NbWTi2C4 (space group P4mm) by PET-MAD-S 1.6 (machine-learned potential) → E_f -0.69 eV/atom
Li2BaSe2 (space group P-3m1) by r2SCAN+rVV10 → E_f -1.79 eV/atom
Sn4Cu (space group Ccce) by GGA-PBEsol → E_f -0.03 eV/atom
ReAlGe (space group P4/nmm) by GGA-PBEsol → E_f -0.24 eV/atom
CdAgPO4 (space group I-4) by MACE-MPA-0+D3(BJ) (machine-learned potential) → E_f -1.66 eV/atom
Sr4TeSe3 (space group Pmmm) by r2SCAN+D3(BJ) → E_f -2.30 eV/atom
Ga2CrS4 (space group P-3m1) by TM (remark: doubtful: it includes the strain energy of another functional's geometry) → E_f -0.67 eV/atom
SnCo (space group P6_3/mmc) by RPA@r2SCAN → E_f 0.01 eV/atom [observed: SnCo (P6/mmm): formation enthalpy = -7 kcal/mol (298 K)]
Al4TaZr (space group F-43m) by HSE (remark: doubtful: it includes the strain energy of another functional's geometry) → E_f -0.41 eV/atom
PtIrGe2 (space group Pmc21) by vdW-DF2 → E_f -0.28 eV/atom
CsRbHfBr6 (space group I-4) by DFT-LDA (remark: doubtful: it includes the strain energy of another functional's geometry) → E_f -1.97 eV/atom
TaRuAs (space group F-43m) by GGA-PBEsol → E_f -0.42 eV/atom
In5Mg3Ir4 (space group P-43m) by r²SCAN → E_f -0.28 eV/atom
Rb6ICl5 (space group P-62m) by r2SCAN+rVV10 → E_f -2.18 eV/atom
Lu2Zr2Ag (space group I4/mmm) by HSE → E_f -0.04 eV/atom
RuMo2 (space group P-3m1) by r2SCAN-L → E_f 0.18 eV/atom
NiCaO2 (space group Cmcm) by DFT-LDA (remark: doubtful: it includes the strain energy of another functional's geometry) → E_f -2.22 eV/atom
Mg2BaAs2 (space group I4/mmm) by GGA-PBEsol → E_f -0.92 eV/atom
Sc2Bi2SrO7 (space group R32) by r2SCAN+D3(BJ) → E_f -2.53 eV/atom
Ni4PdMo (space group F-43m) by PET-OMat-S (machine-learned potential) → E_f -0.06 eV/atom
Zn2SSe (space group Pmc2_1) by GGA-PBEsol → E_f -0.74 eV/atom
HfGe (space group P6_3/mmc), starting prototype: NiAs by r²SCAN → E_f -0.58 eV/atom
Rh6AlHf2Sc3 (space group Immm) by TM → E_f -0.94 eV/atom
orthorhombic SnTi3 by PET-OMat-S (machine-learned potential) → E_f -0.31 eV/atom
AlLaAgIn (space group F-43m) by GGA-PBEsol → E_f -0.27 eV/atom
SnIn2Te (space group I-42d) by GAM → E_f -0.06 eV/atom
PbNa2GeSe4 (space group Cm) by DFT-LDA → E_f -0.67 eV/atom
Mg4IrAuSn2 (space group P-6m2) by GGA-PBEsol → E_f -0.36 eV/atom
BaYAu2 (space group P4/mmm) by MS-B86bl → E_f -0.79 eV/atom
Ga5As3Sb2 (space group R3m) by DFT-LDA (remark: doubtful: it includes the strain energy of another functional's geometry) → E_f -0.22 eV/atom
InGa3As2Sb2 (space group Pmm2) by rSCAN (remark: doubtful: it includes the strain energy of another functional's geometry) → E_f -0.30 eV/atom
AlZnAsSe (space group R3m) by r²SCAN → E_f -0.74 eV/atom